With r2SCAN with HSE06 band edges, we obtain for a Si self-interstitial (Siᵢ) in Ba1 O9 Si4 (space group P6̄c2, #188) a transition level ε(-/0) measured from the VBM of 4.99 eV, a transition level ε(-/0) measured down from the CBM of 1.20 eV, a transition level ε(2-/-) measured from the VBM of 5.10 eV and a transition level ε(2-/-) measured down from the CBM of 1.09 eV.

Calculations on the cubic perovskite SrVO₃(110) surface (terminated by a half layer of O, with SrVO beneath) with DFT-r2SCAN yield a V magnetic moment (topmost sites, within atomic spheres) of 0.57 μB.

With DFT-r2SCAN, we obtain for the La-S pair (La_Hf–S_O) in monoclinic hafnium dioxide (space group P2₁/c, #14) (remark: La_Hf–S_O(+5) may not be converged; the host may rearrange around La_Hf–S_O(+5); the host may rearrange around S_O(+6); S_O(+6) may not be converged; a level of La_Hf–S_O may be missing) an E_bind (La_Hf⁻ + S_O⁶⁺ -> (La_Hf-S_O)⁵⁺, positive means attraction) of 1.81 eV.

Calculations on a missing S atom (V_S) in B2 C1 S1 (space group I4̄2d, #122) with r2SCAN with HSE06 band edges (remark: further charges may be stable) yield an emission FWHM at 300 K for electron capture in charge state +1 of 0.32 eV.

With r2SCAN+rVV10 with HSE06 band edges, we obtain for Ga on the Zn site (Ga_Zn) in defect chalcopyrite zinc gallium telluride (in the growth that favours it most) an E_f(q = +1, EF = E_VBM) of -0.67 eV, an E_f(q = 0, EF = E_VBM) of 1.03 eV and an E_f(q = -1, EF = E_VBM) of 2.37 eV.

With r2SCAN+rVV10 with HSE06 band edges, we obtain for a missing Sb atom (V_Sb) in Cd2 P3 Sb1 Sn2 (space group C2, #5) (in the growth that favours it most) (remark: further charges may be stable) an E_f(q = 0, EF = E_VBM) of 1.50 eV and an E_f(q = -1, EF = E_VBM) of 1.74 eV.

Calculations on the (010) surface plane of discandium trisulfide (Sc₂S₃) (space group Fddd, #70) (Sc₂S₃-terminated, with Sc₂S₃ beneath) with DFT-r2SCAN yield an out-of-plane displacement of outer scandium atoms (positive away from the slab centre) of -0.14 angstrom.

With r2SCAN with HSE06 band edges, we obtain for Sc3 Se6 Y1 (space group P2₁/m, #11) an n-type doping limit below the CBM of -0.61 eV.

With r2SCAN+rVV10, we obtain for a chemically disordered alloy of Pb₀.₉₄₃Cd₀.₀₅₇Te (space group Fm3̄m, #225) a ΔH_mix of 2.9 meV/atom, an interaction parameter Ω of 0.108 eV per shared site, a D_calc of 8.09 g cm⁻³ and a relative volume of mixing ΔV_mix/V_Vegard of 0.0 %.

Calculations on the As-O pair (As_N–O_N) in alpha-gallium mononitride with DFT-HSE06 yield a transition level ε(+/2+) measured from the VBM of 0.07 eV and a transition level ε(+/2+) measured down from the CBM of 3.13 eV.

With DFT-HSE06, we obtain for the Bi1 Lu1 O3(001) surface (space group Pnma, #62) (terminated by 2 O, with O beneath, from the bulk band edges) an EA of 1.46 eV.

Calculations on the rocksalt common salt(110) surface (space group Fm3̄m, #225) (terminated by a half layer of NaCl, with NaCl beneath) with DFT-r2SCAN yield an out-of-plane displacement of outer sodium atoms (positive away from the slab centre) of -0.19 angstrom and an out-of-plane displacement of outer chlorine atoms (positive away from the slab centre) of -0.03 angstrom.

Calculations on the C1 Ga1 N5 Sr4(100) surface (space group P2₁/c, #14) (N-terminated, with C beneath, from the bulk band edges) with DFT-r2SCAN yield an EA of 3.17 eV.

Calculations on F replacing O (F_O) in Ga1 Ge1 O3 (space group P3̄1m, #162) (in the growth that favours it most) with r2SCAN with HSE06 band edges yield a formation energy (EF = Eg/2) of 0.46 eV.

Calculations on Cl replacing O (Cl_O) in sillimanite (Al₂SiO₅) (site 4c at 0.0 0.25 0.52) with r2SCAN with HSE06 band edges yield a transition level ε(-/+) measured from the VBM of 5.42 eV and a transition level ε(-/+) measured down from the CBM of 1.65 eV.

With DFT-r2SCAN, we obtain for the (01-12) surface of Sr2Pd3Ge (space group R-3m) (ending in PdGe over Sr and, on the other side, ending in Sr over 2 Pd) an averaged surface energy E_surf of 0.78 J/m² and a directionally averaged mean tensile surface stress f of 1.7 N/m.

Calculations on the A15 V₃Co(110) surface (V-terminated, with V and Co beneath) with DFT-r2SCAN yield a workfunction of 4.21 eV.

Experiment gives SiC (cubic, F-43m) an ionisation energy of 7 eV (photoemission threshold). Calculations on the (11-20) surface of 15R-SiC (space group R3m) (ending in SiC over SiC, from the bulk band edges) with DFT-HSE06 yield an ionization potential (IP) of 6.46 eV.

With DFT-r2SCAN, we obtain for the (101) surface of As2O5 (space group P41212) (ending in As over O and O) an out-of-plane displacement of outer arsenic atoms (positive away from the slab centre) of -0.04 angstrom.

With r2SCAN+rVV10, we obtain for the (10-110) surface of Ca4MgSe5 (space group R-3m) (ending in Ca4MgSe5 over Ca4MgSe5) a surface energy of 0.54 J/m².

With r2SCAN with HSE06 band edges, we obtain for Cl replacing O (Cl_O) in Na2 O7 P2 Pd1 (space group C2/c, #15) (site 8f at 0.19 0.48 0.39) (remark: further charges may be stable) a transition level ε(0/+) measured from the VBM of 2.16 eV and a transition level ε(0/+) measured down from the CBM of 1.54 eV.

With r2SCAN with HSE06 band edges, we obtain for an O self-interstitial (Oᵢ) in Mg1 O4 Zn3 (space group Cm, #8) (in the growth that favours it most) (remark: further charges may be stable) an E_f(q = 0, EF = E_VBM) of 2.65 eV, an E_f(q = -1, EF = E_VBM) of 5.49 eV and an E_f(q = -2, EF = E_VBM) of 8.04 eV.

With DFT-HSE06, we obtain for Ni on Sn's site in Zn2Sn2AsP3 (space group C2) a transition level ε(2-/-) measured from the VBM of 0.72 eV and a transition level ε(2-/-) measured down from the CBM of 0.67 eV.

Calculations on tetradymite-type Hf₂PTe₂ (space group R3̄m, #166) with r2SCAN+rVV10 yield a formation energy from the elements of -1.18 eV atom⁻¹.

Calculations on a single sulfur impurity atom in Ge7 Ir3 (space group Im3̄m, #229) with DFT-r2SCAN (remark: it replaces Ge; with a chemical potential of 0.0 eV for the replaced atom) yield a solution energy referenced to the solute's elemental chemical potential of 0.80 eV.

With DFT-HSE06, we obtain for the (210) surface of Zn3BeTe4 (space group P-43m) (ending in Be (out of ZnBe) over Te, half a plane of Zn and Te, from the bulk band edges) an ionization potential (IP) of 5.41 eV.

Calculations on Cu at an interstitial site (Cuᵢ) in alpha-aluminium oxide with DFT-HSE06 yield an emission FWHM at 300 K for electron capture in charge state +2 of 0.89 eV.

Calculations on Li replacing Mg (Li_Mg) in Ag1 Ga1 Mg2 S4 (space group I4̄2m, #121) with r2SCAN with HSE06 band edges (remark: further charges may be stable) yield a transition level ε(-/0) measured from the VBM of 0.85 eV and a transition level ε(-/0) measured down from the CBM of 2.42 eV.

With DFT-r2SCAN, we obtain for the (10-11) surface of Na2GeTeO6 (space group P-31c) (ending in O over Na) a surface energy of 0.95 J/m².

Calculations on the (110) surface of Mg2FeIr5B2 (space group P4/mbm) (ending in 2 Fe over MgIr2 and, on the other side, ending in MgIr2 over B) with DFT-r2SCAN yield an averaged surface energy E_surf of 2.29 J/m² and a directionally averaged mean tensile surface stress f of 2.7 N/m.

Calculations on O replacing Sb (O_Sb) in As1 Ca6 P1 Sb2 (space group P2₁/c, #14) with r2SCAN+rVV10 with HSE06 band edges yield a PL FWHM (300 K, hole capture, initial charge 0) of 0.38 eV.

With r2SCAN with HSE06 band edges, we obtain for Al vacancy in LiAlSi2O6 (space group C2/c) a zero-phonon line for electron capture in charge state -2 of 3.92 eV, a relaxation energy E_rel (electron capture, initial charge -2) of 1.97 eV, an average phonon energy for electron capture in charge state -2 of 71 meV, a classical electron capture barrier ΔEb (initial charge -2) of 0.48 eV, a vertical emission energy for radiative electron capture by the -2 state of 1.95 eV and an emission FWHM at 300 K for electron capture in charge state -2 of 0.94 eV.